Calculated properties

formula	symmetry	method	result
Pd2AuAs	Cmcm	r2SCAN	Pd–As nearest-neighbor distance 2.48 Å; Au–As nearest-neighbor distance 2.87 Å
ScSnTe	P4/nmm, no. 129	r²SCAN+rVV10	formation energy -0.90 eV per atom
Ba2EuB6O12	R-3	r²SCAN shifted to the HSE06 gap	real part of the refractive index at 589 nm with the electric field perpendicular to c 1.71; refractive index along the c axis at 589 nm 1.63
AsTe	P-1, no. 2	r²SCAN+rVV10	L* 70; a* 3; CIE 1976 b* coordinate -2; C* value in CIELAB color space 4